Computed values

Ca$_{2}$FeVO$_{6}$ in P2$_{1}$/c, no. 14 | r²SCAN+U | electron mass parallel to the b-axis 1.6 m_0 | CB effective mass m$_{e}$* at 16° from the a* direction 2.3 m_0 | electron mass 16° off the c-axis 5.3 m_0
YZnSbO in P4/nmm, no. 129 | DFT (r2SCAN) | electron effective mass in the ab plane 0.85 m_0 | electron effective mass m$_{e}$* along the c direction 1.3 m_0
LaAuO$_{2}$ in P6$_{3}$/mmc, no. 194 | DFT (r2SCAN) | electron effective mass in the ab plane 0.40 m_0 | electron effective mass m$_{e}$* along the c direction 1.2 m_0
Zn$_{3}$In$_{2}$O$_{6}$ in P2$_{1}$/m, no. 11 | DFT (r2SCAN) | electron mass parallel to the b-axis 0.20 m_0 | m$_{e}$*[100] 0.20 m_0 | electron effective mass perpendicular to the ab plane 0.23 m_0
KZrSe2F in P21/m | r²SCAN+rVV10 | electron mass parallel to the b-axis 0.29 m_0 | electron mass 2° off the c-axis 9.5 m_0
Hg$_{2}$MnF$_{8}$ in C2/m, no. 12 | r²SCAN+U | CB effective mass m$_{e}$* at 2° from the a* direction 1.5 m_0 | electron mass parallel to the b-axis 2.5 m_0 | electron mass 2° off the c-axis 4.7 m_0
MgZn$_{2}$IrO$_{6}$ in R3, no. 146 | DFT (r2SCAN) | electron effective mass in the ab plane 1.5 m_0 | electron effective mass m$_{e}$* along the c direction 1.6 m_0
BaSrZn$_{2}$O$_{2}$Se$_{2}$ in P3m1, no. 156 | DFT (r2SCAN) | electron effective mass in the ab plane 0.18 m_0 | electron effective mass m$_{e}$* along the c direction 0.53 m_0